[PBE] NiCu2Zn in P4/mmm: density of states within about 0.2 eV of the Fermi level = 0.274 states/eV per atom, mean Fermi velocity = 6.673 10⁵ m/s
[PET-OMat-S (machine-learned potential)] Pb2HfTiO6 in P4mm, (001) in-plane biaxial strain of +2%: volume = 14.1 Å³/atom